Simulation summary

Compound & Case & Theory & Remark & Segregation energy from an interstitial site in bulk W (negative if bound) [eV] \\
\hline
B impurity at the bcc-W Σ13(510)[001] STGB & most stable interstitial site, solute coverage of 1 atom per 0.77 nm² & r2SCAN & this method missed its lab check & -4.81 \\